DFT results

oxygen vacancy (V_O) in amorphous indium gallium zinc oxide with In:Ga:Zn = 10:1:1, site-averaged (10 sites, 4 In per O site), EF = CBM, vs ½O2 / DFT-HSE06 (remark: a learned potential made the glass; not checked against measurements) / formation energy (charge +2): 2.26 eV
a-In-Ga-O (cation ratio In:Ga = 1:5), O atom (bonded to 1 In and 2 Ga; 3.08 Å from the defect) at an O vacancy (charge +2; the missing O was bonded to 1 In and 2 Ga; nearest metals Ga at 2.1 Å, In at 2.3 Å, Ga at 3.1 Å, Ga at 3.5 Å and In at 3.6 Å) / DFT-r2SCAN (remark: such values missed their lab check; a learned potential made the glass) / quadrupole coupling C_Q of ¹⁷O: 5.98 MHz / field-gradient asymmetry η: 0.52
CoSi in P213, H trapped at a vacancy of Co, H next to 2 Co and 1 Si, including the vacancy's formation, H taken from H2 gas, removed Co referred to the pure element / RPBE on rescaled r²SCAN geometries (remark: not checked against measurements) / solution energy (without zero-point energy): 2.08 eV / solution energy (with zero-point energy from r2SCAN): 2.13 eV
amorphous Ga-Zn oxide (Ga:Zn = 1:2), O atom (bonded to 1 Ga and 2 Zn; 2.56 Å from the defect) at interstitial H (charge -1; as H on metal; nearest metals Zn at 1.6 Å, Zn at 1.8 Å, Ga at 3.2 Å, Ga at 3.4 Å and Zn at 3.5 Å) / LAK on r²SCAN geometries (remark: such values missed their lab check; a learned potential made the glass; usually not the lowest form at this charge; includes a lasting rearrangement of the glass) / quadrupole coupling C_Q of ¹⁷O: 4.23 MHz
Co (cobalt metal) in P63/mmc, #194, S_i migration, ferromagnetic, along the fastest direction, lying in the (001) plane / RPBE + harmonic transition-state theory (remark: not checked against measurements; most of the impurity would be trapped at vacancies, so a measured diffusivity would be lower) / log10 of the diffusivity in m²/s (100 °C): -13.2 / log10 of the diffusivity in m²/s (400 °C): -10.1 / log10 of the diffusivity in m²/s (800 °C): -8.7 / activation energy of diffusion (Arrhenius slope at 400 °C): 0.51 eV / log10 of the diffusion prefactor D0 in m²/s (400 °C): -6.3
wurtzite beryllium monoxide in P63mc, #186, C_Be, q = -2, off-site relaxation to a geometry resembling C_i + neighboring vacancy / DFT-r2SCAN / on-site force constant of C (softest direction): 9.7 eV/Å² / on-site force constant of C (intermediate direction): 31.2 eV/Å² / on-site force constant of C (stiffest direction): 69.8 eV/Å²
clean W(110) surface, O atom (bonded to C and Si, and to 2 W of the surface) of intact adsorbed Si(OEt)4, adsorbed at a surface density of 0.88 × 10¹⁴ per cm² / PBEsol ΔSCF on r²SCAN+rVV10 geometries (remark: its lab check passed, but had no case like this; partly dissociated, with a bond stretched by over 18%; at best metastable, as a reacted form is lower) / core-level O 1s binding energy (from the Fermi level, calibrated to one measured line): 532.37 eV
amorphous mixed oxide of indium, gallium and zinc in the atomic proportions 2:3:1, Ga atom (neighbours O at 1.88, 1.90 and 1.90 Å; H at 1.53 Å; nearest metal Ga at 3.06 Å; 1.53 Å from the defect) at interstitial H (charge -1; as H on metal; nearest metals Ga at 1.5 Å, Ga at 2.4 Å, Ga at 2.8 Å, Ga at 3.1 Å and Ga at 3.3 Å) / LAK ΔSCF on r²SCAN geometries (remark: not checked against measurements; a learned potential made the glass; usually not the lowest form at this charge; includes a lasting rearrangement of the glass; without the cell's charged background, about 0.2 eV higher per unit of positive charge) / core-level Ga 2p binding-energy shift (relative to its element's mean in the defect-free film): -0.05 eV